At the r2SCAN+rVV10 level, NaC₄Bi₂Se (space group P2/m, monoclinic) shows a cell volume per atom of 20.5 Å^3/atom.
According to r2SCAN meta-GGA, ordered NiGe₀.₇₅Si₀.₂₅ (space group P2₁/m, monoclinic) has a cell volume per atom of 12.9 Å^3/atom.